Relaxed structures from a DFT study of the aqueous cleavage of the Si-N bond of Si(OH)2F-NHSiH3 (a cluster model of silicon nitride) by HF with H3PO4; 3 further explicit waters, its parts already together

They can include metastable forms and fragments. Learned potentials proposed many of the starting structures.

The reactants' complex (2 F, 16 H, 1 N, 9 O, 1 P and 2 Si atoms, singlet), relaxed in B3LYP-D4 in a continuum of water:
31
pbc="F F F"
O -1.694 -2.065 -0.711
Si -0.278 -2.022 -1.5
O -0.01 -0.664 -2.374
F -0.425 -3.157 -2.64
N 1.028 -2.347 -0.467
Si 1.106 -3.08 1.106
F -2.627 1.871 -0.315
O 0.687 3.145 0.885
P 0.759 1.75 0.19
O 2.215 1.683 -0.324
O 0.6 0.634 1.283
O -0.281 1.58 -0.895
O -1.705 3.735 1.659
O -1.866 -0.293 1.34
O 2.679 0.211 -2.342
H -1.815 -1.47 0.071
H -0.164 0.196 -1.903
H 1.94 -2.07 -0.84
H 2.22 -2.458 1.861
H -0.177 -2.858 1.811
H 1.352 -4.546 1.046
H -1.664 1.755 -0.598
H -0.24 3.397 1.241
H 2.419 1.055 -1.126
H -0.332 0.257 1.372
H -1.895 3.455 2.569
H -2.249 3.153 1.093
H -2.417 0.439 1
H -2.253 -0.556 2.191
H 1.809 -0.201 -2.539
H 3.276 -0.528 -2.143

The products' complex (2 F, 16 H, 1 N, 9 O, 1 P and 2 Si atoms, singlet), relaxed in B3LYP-D4 in a continuum of water:
31
pbc="F F F"
O -2.852 0.822 -0.05
Si -2.518 0.627 -1.605
O -1.547 -0.588 -1.985
F -3.903 0.503 -2.4
N 0.524 2.2 1.06
Si 1.822 1.76 -0.151
F -1.899 1.986 -2.215
O -0.59 -2.31 2.517
P -0.296 -1.314 1.295
O -0.631 -1.999 -0.009
O -1.052 -0.049 1.611
O 1.239 -0.948 1.37
O 1.015 -3.773 -1.239
O -1.162 4.049 -0.245
O 2.944 -2.466 0.14
H -2.187 0.491 0.633
H -1.173 -1.165 -1.244
H 0.906 2.615 1.921
H 1.192 0.818 -1.091
H 2.172 3.037 -0.805
H 2.961 1.2 0.591
H 1.9 -1.549 0.881
H 0.833 -4.672 -0.925
H 0.346 -3.198 -0.79
H -0.056 1.371 1.347
H -0.239 -3.21 2.396
H 2.352 -3.019 -0.434
H -1.493 3.552 -1.012
H -1.958 4.276 0.261
H 3.491 -1.95 -0.474
H -0.142 2.904 0.652

An intermediate (2 F, 16 H, 1 N, 9 O, 1 P and 2 Si atoms, singlet), relaxed in B3LYP-D4 in a continuum of water:
31
pbc="F F F"
O 1.069 -1.83 0.062
Si 1.42 -0.207 0.256
O 2.761 0.562 -0.339
F 2.102 -0.45 1.782
N 0.659 0.049 -1.533
Si 1.67 -0.46 -2.94
F 0.243 2.858 -1.922
O -1.279 0.084 2.794
P -1.246 0.867 1.441
O -2.207 0.152 0.422
O -1.648 2.283 1.632
O 0.2 0.776 0.87
O -0.627 4.08 -0.034
O -1.613 -2.363 -0.04
O -1.429 -2.479 2.7
H 1.365 -2.392 0.795
H 3.5 0.65 0.281
H -0.258 -0.412 -1.567
H 2.53 -1.587 -2.535
H 0.743 -0.879 -4.015
H 2.459 0.713 -3.362
H 0.45 1.059 -1.633
H -1.338 -0.941 2.764
H -2.035 -0.82 0.212
H -1.008 3.428 0.623
H 0.086 4.543 0.434
H -0.114 3.376 -1.113
H -2.002 -2.867 -0.771
H -0.639 -2.33 -0.191
H -2.201 -2.816 3.18
H -1.614 -2.647 1.747

An intermediate (2 F, 16 H, 1 N, 9 O, 1 P and 2 Si atoms, singlet), relaxed in B3LYP-D4 in a continuum of water:
31
pbc="F F F"
O -2.252 -0.137 0.103
Si -0.712 0.101 1.13
O 0.766 0.341 1.999
F -1.663 0.946 2.23
N -0.442 1.786 0.178
Si 0.948 2.819 0.696
F -1.075 -1.364 1.913
O 1.325 -2.87 -0.688
P 1.481 -1.309 -0.578
O 2.004 -0.776 -1.866
O 2.444 -1.029 0.644
O 0.107 -0.718 -0.185
O 0.274 1.18 -2.651
O -2.141 -0.004 -2.429
O 0.044 -3.79 1.387
H -3.042 0.343 0.401
H 0.688 0.366 2.963
H -1.307 2.336 0.247
H 0.804 3.161 2.122
H 0.843 4.052 -0.121
H 2.201 2.118 0.371
H 0.874 -3.292 0.117
H -0.324 1.603 -0.834
H 0.627 -4.042 2.12
H 1.954 -0.49 1.349
H 0.565 1.697 -3.417
H -2.12 -0.886 -2.833
H -1.258 0.405 -2.632
H -2.208 -0.103 -0.933
H 0.98 0.508 -2.477
H -0.386 -2.955 1.673

An intermediate (2 F, 16 H, 1 N, 9 O, 1 P and 2 Si atoms, singlet), relaxed in B3LYP-D4 in a continuum of water:
31
pbc="F F F"
O -0.186 0.529 1.123
Si -0.461 -0.993 1.71
O 0.356 -2.316 1.105
F 0.58 -0.813 3.018
N -1.746 -1.252 0.241
Si -3.344 -0.398 0.346
F -1.731 -1.233 2.716
O -0.289 -0.25 -2.389
P -0.342 1.331 -2.404
O -0.959 1.768 -1.018
O 1.132 1.86 -2.475
O -1.165 1.84 -3.519
O 1.666 -1.509 -1.202
O 2.771 0.99 -0.715
O 1.988 1.951 1.807
H 0.572 1.04 1.507
H 1.09 -2.62 1.664
H -1.284 -1.016 -0.65
H -4.254 -1.301 1.077
H -3.146 0.875 1.06
H -3.812 -0.171 -1.037
H -1.922 -2.262 0.173
H 0.51 -0.711 -1.972
H 1.246 -1.949 -0.427
H -0.613 1.295 -0.194
H 2.511 0.042 -0.742
H 2.116 -2.204 -1.706
H 1.787 1.548 -1.741
H 2.544 1.309 0.187
H 1.875 2.914 1.865
H 2.507 1.706 2.59

An intermediate (2 F, 16 H, 1 N, 9 O, 1 P and 2 Si atoms, singlet), relaxed in B3LYP-D4 in a continuum of water:
31
pbc="F F F"
O -1.933 0.347 0.247
Si -0.464 0.251 1.232
O 1.073 0.245 2.075
F -1.313 0.749 2.609
N -0.158 2.159 0.816
Si 1.159 3.012 1.706
F -0.757 -1.399 1.606
O 1.583 -2.342 -0.606
P 1.695 -0.768 -0.76
O 2.053 -0.371 -2.149
O 2.813 -0.353 0.274
O 0.37 -0.144 -0.287
O -0.332 -0.242 -3.534
O -2.076 -1.043 -1.787
O -0.969 -3.068 -0.478
H -2.753 0.359 0.761
H 1.035 -0.032 3
H -1.049 2.644 0.97
H 0.958 2.847 3.156
H 1.014 4.447 1.357
H 2.463 2.529 1.222
H 0.654 -2.712 -0.648
H -0.001 2.234 -0.196
H -1.27 -3.985 -0.382
H 2.349 -0.139 1.15
H -0.487 0.673 -3.816
H -1.396 -0.703 -2.471
H -1.73 -1.919 -1.449
H -2.035 -0.402 -0.913
H 0.561 -0.238 -3.105
H -1.057 -2.639 0.403

An intermediate (2 F, 16 H, 1 N, 9 O, 1 P and 2 Si atoms, singlet), relaxed in B3LYP-D4 in a continuum of water:
31
pbc="F F F"
O -2.252 -0.182 0.402
Si -0.76 0.025 1.258
O 0.848 0.283 1.963
F -1.502 0.774 2.58
N -0.569 1.813 0.414
Si 0.951 2.745 0.677
F -0.865 -1.519 2
O 1.278 -2.794 -0.851
P 1.385 -1.262 -0.609
O 1.872 -0.658 -1.936
O 2.412 -1 0.532
O 0.045 -0.66 -0.204
O 0.315 0.957 -2.985
O -2.16 0.247 -2.26
O 0.141 -3.9 1.165
H -3.017 0.172 0.876
H 0.87 0.265 2.93
H -1.37 2.369 0.737
H 1.081 3.074 2.107
H 0.795 4.001 -0.099
H 2.083 1.979 0.131
H 0.874 -3.309 -0.055
H -0.733 1.701 -0.594
H 0.762 -4.243 1.826
H 1.915 -0.451 1.279
H 0.354 0.924 -3.954
H -2.831 0.913 -2.473
H -0.623 0.705 -2.736
H -2.245 0.091 -1.28
H 1.209 0.04 -2.413
H -0.26 -3.099 1.572
